DFT results

LuBiO3 (space group R3c) by r2SCAN shifted to the HSE06 gap → refractive index at long wavelengths 2.21, electronic permittivity 4.87, refractive index at 589 nm 2.28, birefringence at long wavelengths 0.021, birefringence at 589 nm 0.027, Abbe number 23
Sn1 Y2 Zn1 (space group P2₁/m, No. 11) by r2SCAN → nearest neighbours (Zn–Sn) 2.75 Å, nearest neighbours (Y–Zn) 3.07 Å